trigonal GeTiO4 [P-3m1], +2.25% strain applied along the [11-20] axis
functional: PBEsol
mean transverse strain: -0.889 %

InAlPAs [P3m1], +1.5% uniaxial strain along [11-20]
functional: PBE
mean transverse strain: -0.380 %

trigonal Hf2TaS5Se [P3m1], +1% strain applied along the [1-100] axis
functional: PBE+D3(BJ)
mean transverse strain: -0.172 %

trigonal TaNb4CrN6 [P3m1], +1.6% strain applied along the [11-20] axis
functional: r2SCAN
mean transverse strain: -0.328 %

WS2 [P63/mmc], +0.75% uniaxial strain along [1-100]
functional: PBE+D3(BJ)
mean transverse strain: -0.126 %

rhombohedral BaHgO2 [R-3m], +2.4% strain applied along the [1-100] axis
functional: PBE
mean transverse strain: -0.613 %

rhombohedral MgZn3O4 [R3m], +2% strain applied along the [1-100] axis
functional: PBEsol
mean transverse strain: -0.727 %

C36 TiCo2, -1% strain applied along the [0001] axis
functional: PBEsol
mean transverse strain: 0.272 %

rhombohedral InGaN2 [R3m], +0.5% strain applied along the [0001] axis
functional: PBEsol
mean transverse strain: -0.120 %

trigonal CdMn2Te3 [P3m1], -1% strain applied along the [0001] axis
functional: PBE
mean transverse strain: 0.356 %

tetragonal NaCuSe [P4/nmm], -1% strain applied along the [110] axis
functional: PBEsol
mean transverse strain: 0.385 %

tetragonal AlTiNbO6 [P4_2nm], +2% strain applied along the [110] axis
functional: PBEsol
mean transverse strain: -0.251 %

rhombohedral LiBiCl6 [R-3], +1% strain applied along the [0001] axis
functional: PBEsol
mean transverse strain: -0.391 %

Sn7Si5 [P3m1], -2.4% uniaxial strain along [11-20]
functional: PBEsol
mean transverse strain: 0.694 %

rhombohedral MgSnO3 (magnesium metastannate) [R32], +2.4% strain applied along the [11-20] axis
functional: PBEsol
mean transverse strain: -0.663 %

trigonal RuCoNiSi6 [P3m1], -1% strain applied along the [1-100] axis
functional: PBEsol
mean transverse strain: 0.348 %

InAlSb2 [P3m1], -1% uniaxial strain along [11-20]
functional: r2SCAN
mean transverse strain: 0.244 %

Cs2MnNiI6 [P-3m1], -2.4% uniaxial strain along [1-100]
functional: PBE
mean transverse strain: 0.595 %

trigonal PtSeTe [P3m1], -1.2% strain applied along the [11-20] axis
functional: PBEsol
mean transverse strain: 0.469 %

rhombohedral CSi7 [R3], -0.5% strain applied along the [11-20] axis
functional: PBEsol
mean transverse strain: 0.119 %

TaW2N3 [P-6m2], +2% uniaxial strain along [0001]
functional: PBEsol
mean transverse strain: -0.511 %

Zr6FeTe2 [P-62m], -1.5% uniaxial strain along [1-100]
functional: PBEsol
remark: doubtful
mean transverse strain: 0.460 %

trigonal TiSiC2 [P3m1], -1% strain applied along the [0001] axis
functional: PBEsol
mean transverse strain: 0.287 %

rhombohedral ScGaN2 [R-3m], +1.5% strain applied along the [0001] axis
functional: PBE
mean transverse strain: -0.244 %

KHgSb [P63/mmc], -1.5% uniaxial strain along [1-100]
functional: PBEsol
mean transverse strain: 0.627 %

NbRuB [P-62m], -3% uniaxial strain along [11-20]
functional: PBE
mean transverse strain: 1.041 %

rhombohedral Mg4ZnO5 [R-3m], -1.5% strain applied along the [0001] axis
functional: PBEsol
mean transverse strain: 0.300 %

tetragonal CdZnTe2 [P-4m2], -1.6% strain applied along the [001] axis
functional: PBE
mean transverse strain: 0.609 %

trigonal AuCuSn2 [P-3m1], -1.5% strain applied along the [0001] axis
functional: PBEsol
mean transverse strain: 0.436 %

rhombohedral HfTaSi2 [R-3m], -2% strain applied along the [11-20] axis
functional: PBEsol
mean transverse strain: 0.802 %

trigonal Hf3Mo2CrN6 [P3m1], +1% strain applied along the [11-20] axis
functional: PBEsol
remark: not the ground state
mean transverse strain: -0.204 %

hexagonal Ta5NbN6 [P-6], -2.4% strain applied along the [11-20] axis
functional: PBEsol
mean transverse strain: 0.656 %